- CH3NH2 on Si-terminated tetragonal WSi2(112): detailed balance with unit sticking on optB88-vdW//rev-vdW-DF2 (remark: the same calculation in rev-vdW-DF2 missed its lab check on binding energies) log10 of the rate constant for desorption in s⁻¹ at 200 °C 4.2, log10 of the rate constant for desorption in s⁻¹ at 300 °C 6.3, log10 of the rate constant for desorption in s⁻¹ at 400 °C 7.8
- surface-bound Al(CH3CH(CH2)CH3)F2 on the (110) facet of gamma-phase TiAl terminated by aluminum atoms: detailed balance with unit sticking on optB88-vdW//rev-vdW-DF2 (remark: the same calculation in rev-vdW-DF2 missed its lab check on binding energies) log10 of the rate constant for desorption in s⁻¹ at 200 °C -3.7, log10 of the rate constant for desorption in s⁻¹ at 300 °C 0.1, log10 of the rate constant for desorption in s⁻¹ at 400 °C 2.7
- atomic I adsorbed on Mo/Si-terminated tetragonal MoSi2(110): detailed balance with unit sticking on rev-vdW-DF2 (remark: this method missed its lab check on binding energies) log10 of the rate constant for desorption in s⁻¹ at 200 °C -16.4, log10 of the rate constant for desorption in s⁻¹ at 300 °C -11.1, log10 of the rate constant for desorption in s⁻¹ at 400 °C -7.4
- BF3 on the (111) surface of iridium: detailed balance with unit sticking on optB88-vdW//rev-vdW-DF2 (remark: the same calculation in rev-vdW-DF2 missed its lab check on binding energies) log10 of the rate constant for desorption in s⁻¹ at 200 °C 12.1, log10 of the rate constant for desorption in s⁻¹ at 300 °C 12.4, log10 of the rate constant for desorption in s⁻¹ at 400 °C 12.6
- SiH3N(C(CH3)(NCH(CH3)2))(CH(CH3)2)/Co(0001): detailed balance with unit sticking on rev-vdW-DF2 (remark: this method missed its lab check on binding energies; some starts fell apart, so it may be short-lived) log10 of the rate constant for desorption in s⁻¹ at 200 °C 12.5, log10 of the rate constant for desorption in s⁻¹ at 300 °C 13.3, log10 of the rate constant for desorption in s⁻¹ at 400 °C 13.9
- NHNH adsorbed on Hf/N-terminated HfN(100): detailed balance with unit sticking on RPBE//rev-vdW-DF2 (remark: the same calculation in rev-vdW-DF2 missed its lab check on binding energies; the program warned about an electronic state) log10 of the rate constant for desorption in s⁻¹ at 200 °C -8.2, log10 of the rate constant for desorption in s⁻¹ at 300 °C -3.9, log10 of the rate constant for desorption in s⁻¹ at 400 °C -0.9
- P(CH3)3 adsorbed on Cu(111): detailed balance with unit sticking on optB88-vdW//rev-vdW-DF2 (remark: the same calculation in rev-vdW-DF2 missed its lab check on binding energies) log10 of the rate constant for desorption in s⁻¹ at 200 °C 1.2, log10 of the rate constant for desorption in s⁻¹ at 300 °C 3.8, log10 of the rate constant for desorption in s⁻¹ at 400 °C 5.6
- CH2ICHO on the (0001) surface of ruthenium: detailed balance with unit sticking on r²SCAN+rVV10//rev-vdW-DF2 (remark: the same calculation in rev-vdW-DF2 missed its lab check on binding energies; some starts fell apart, so it may be short-lived) log10 of the rate constant for desorption in s⁻¹ at 200 °C -7.6, log10 of the rate constant for desorption in s⁻¹ at 300 °C -3.1, log10 of the rate constant for desorption in s⁻¹ at 400 °C 0.0
- cyclo[C(CH2CH3)CH2CH2CH2CH2CH] adsorbed on Mo(110): detailed balance with unit sticking on r²SCAN+rVV10//rev-vdW-DF2 (remark: the same calculation in rev-vdW-DF2 missed its lab check on binding energies) log10 of the rate constant for desorption in s⁻¹ at 200 °C -1.9, log10 of the rate constant for desorption in s⁻¹ at 300 °C 1.6, log10 of the rate constant for desorption in s⁻¹ at 400 °C 4.1
- CH3NCH2 on CsCl-type RuSi(110) terminated by both Ru and Si: detailed balance with unit sticking on rev-vdW-DF2 (remark: this method missed its lab check on binding energies) log10 of the rate constant for desorption in s⁻¹ at 200 °C 5.5, log10 of the rate constant for desorption in s⁻¹ at 300 °C 7.7, log10 of the rate constant for desorption in s⁻¹ at 400 °C 9.2
- CHCCHCO on the (111) surface of rhodium: detailed balance with unit sticking on rev-vdW-DF2 (remark: this method missed its lab check on binding energies) log10 of the rate constant for desorption in s⁻¹ at 200 °C -23.7, log10 of the rate constant for desorption in s⁻¹ at 300 °C -16.1, log10 of the rate constant for desorption in s⁻¹ at 400 °C -10.7
- CH3CH(CH3)NCHCHNH on the mixed nickel/silicon-terminated NiSi (111) surface: detailed balance with unit sticking on r²SCAN+rVV10//rev-vdW-DF2 (remark: the same calculation in rev-vdW-DF2 missed its lab check on binding energies; the surface itself rearranges) log10 of the rate constant for desorption in s⁻¹ at 200 °C -23.1, log10 of the rate constant for desorption in s⁻¹ at 300 °C -15.5, log10 of the rate constant for desorption in s⁻¹ at 400 °C -10.2
- Al(CH3)Br2 on the mixed aluminum/scandium-terminated Al3Sc (111) surface: detailed balance with unit sticking on r²SCAN+rVV10//rev-vdW-DF2 (remark: the same calculation in rev-vdW-DF2 missed its lab check on binding energies; some starts fell apart, so it may be short-lived) log10 of the rate constant for desorption in s⁻¹ at 200 °C -3.4, log10 of the rate constant for desorption in s⁻¹ at 300 °C 0.1, log10 of the rate constant for desorption in s⁻¹ at 400 °C 2.5
- CH3NCCH2 on the mixed aluminum/nickel-terminated NiAl (110) surface: detailed balance with unit sticking on rev-vdW-DF2 (remark: this method missed its lab check on binding energies) log10 of the rate constant for desorption in s⁻¹ at 200 °C -0.8, log10 of the rate constant for desorption in s⁻¹ at 300 °C 2.6, log10 of the rate constant for desorption in s⁻¹ at 400 °C 5.0
- Al(N(CH3)2)(C2H5)2 on the Al-terminated Al3Ta(110) surface: detailed balance with unit sticking on rev-vdW-DF2 (remark: this method missed its lab check on binding energies; some starts fell apart, so it may be short-lived) log10 of the rate constant for desorption in s⁻¹ at 200 °C -1.8, log10 of the rate constant for desorption in s⁻¹ at 300 °C 2.0, log10 of the rate constant for desorption in s⁻¹ at 400 °C 4.6
- CH3OH on Al-terminated Al3Ti(110): detailed balance with unit sticking on r²SCAN+rVV10//rev-vdW-DF2 (remark: the same calculation in rev-vdW-DF2 missed its lab check on binding energies) log10 of the rate constant for desorption in s⁻¹ at 200 °C 8.4, log10 of the rate constant for desorption in s⁻¹ at 300 °C 9.7, log10 of the rate constant for desorption in s⁻¹ at 400 °C 10.5
- HI adsorbed on Al-terminated RuAl(100): detailed balance with unit sticking on r²SCAN+rVV10//rev-vdW-DF2 (remark: the same calculation in rev-vdW-DF2 missed its lab check on binding energies) log10 of the rate constant for desorption in s⁻¹ at 200 °C 11.3, log10 of the rate constant for desorption in s⁻¹ at 300 °C 11.8, log10 of the rate constant for desorption in s⁻¹ at 400 °C 12.1
- SiCl3CH3 on Si-terminated Mo3Si(110): detailed balance with unit sticking on optB88-vdW//rev-vdW-DF2 (remark: the same calculation in rev-vdW-DF2 missed its lab check on binding energies) log10 of the rate constant for desorption in s⁻¹ at 200 °C 10.6, log10 of the rate constant for desorption in s⁻¹ at 300 °C 11.5, log10 of the rate constant for desorption in s⁻¹ at 400 °C 12.1
- Co(tmeda)Cl2 adsorbed on Si-terminated CoSi2(111), tmeda: tetramethylethylenediamine: detailed balance with unit sticking on optB88-vdW//rev-vdW-DF2 (remark: the same calculation in rev-vdW-DF2 missed its lab check on binding energies; some starts fell apart, so it may be short-lived) log10 of the rate constant for desorption in s⁻¹ at 200 °C -2.9, log10 of the rate constant for desorption in s⁻¹ at 300 °C 0.6, log10 of the rate constant for desorption in s⁻¹ at 400 °C 3.1
- CF2CCHCCF on Al-terminated θ-CuAl2(001): detailed balance with unit sticking on rev-vdW-DF2 (remark: this method missed its lab check on binding energies) log10 of the rate constant for desorption in s⁻¹ at 200 °C -27.7, log10 of the rate constant for desorption in s⁻¹ at 300 °C -19.4, log10 of the rate constant for desorption in s⁻¹ at 400 °C -13.6
- AlCpCl2 adsorbed on Al/Rh-terminated RhAl(110): detailed balance with unit sticking on optB88-vdW//rev-vdW-DF2 (remark: the same calculation in rev-vdW-DF2 missed its lab check on binding energies) log10 of the rate constant for desorption in s⁻¹ at 200 °C -7.8, log10 of the rate constant for desorption in s⁻¹ at 300 °C -3.2, log10 of the rate constant for desorption in s⁻¹ at 400 °C 0.0
- (CH3)3CNH2 on Si-terminated TaSi2(10-12): detailed balance with unit sticking on rev-vdW-DF2 (remark: this method missed its lab check on binding energies) log10 of the rate constant for desorption in s⁻¹ at 200 °C 5.9, log10 of the rate constant for desorption in s⁻¹ at 300 °C 7.8, log10 of the rate constant for desorption in s⁻¹ at 400 °C 9.2
- surface-bound CH3CH(CH3)OH on silicon-terminated C54-TiSi2(111): detailed balance with unit sticking on optB88-vdW//rev-vdW-DF2 (remark: the same calculation in rev-vdW-DF2 missed its lab check on binding energies) log10 of the rate constant for desorption in s⁻¹ at 200 °C 10.3, log10 of the rate constant for desorption in s⁻¹ at 300 °C 11.3, log10 of the rate constant for desorption in s⁻¹ at 400 °C 11.9
- cyclo-C(CCH2)CHCHCHCH/IrAl(110) (Al/Ir termination): detailed balance with unit sticking on r²SCAN+rVV10//rev-vdW-DF2 (remark: the same calculation in rev-vdW-DF2 missed its lab check on binding energies) log10 of the rate constant for desorption in s⁻¹ at 200 °C -17.2, log10 of the rate constant for desorption in s⁻¹ at 300 °C -10.7, log10 of the rate constant for desorption in s⁻¹ at 400 °C -6.2